DFT results

ordered Ta0.5Nb0.5N (#174) was studied in DFT-r2SCAN, where its theoretical band gap equals 0.00 eV.

Pr2PtS5 (Pbam) (elements: metals) was studied in DFT-r2SCAN, where its energy of the cheapest swap of two unlike atoms equals 3.66 eV.

Within r2SCAN+U, Sr3PbMn4O10 (#31) is found to have a bulk modulus of 122 GPa.

The (041) facet of CuHgZnBeAlTe5 (#5) was studied in r2SCAN+rVV10, where its surface energy equals 0.49 J/m2.

Within DFT-r2SCAN, the (01-12) facet of Ga16Al15Si2As31 (#160) is found to have a surface energy of 0.97 J/m2.

Within DFT-r2SCAN, Mo3Al2B12 (#65) is found to have a shear modulus of 130 GPa and a Young's modulus of 323 GPa.

AuRhS2 (#166) was studied in DFT-HSE06, where its theoretical band gap equals 1.59 eV.

Within r2SCAN+rVV10, K2Na2Hg3MoS8 (P2) is found to have a density of 4.44 g/cm³, an energy above competing phases of 70 meV/atom and a cohesive energy of 3.08 eV/atom.

Tb2PtSn (#11) was studied in DFT-r2SCAN (remark: 4f levels left out), where its theoretical band gap equals 0.00 eV.

Within HSE06 with spin-orbit coupling where it matters, at 300 K, AgCuMgSiTe3Se (#7) (carriers: holes) is found to have a density-of-states mass of the holes in HSE06 of 0.48 mₑ.

Within r2SCAN+rVV10, BiNb2S4 (#5) is found to have a density of 5.72 g/cm³, an energy above competing phases of 0 meV/atom, a cohesive energy of 5.17 eV/atom and a states at Fermi level of 0.22 per eV per atom.

Within r2SCAN+U, perovskite CaCrO3 is found to have a formation energy of -2.64 eV/atom.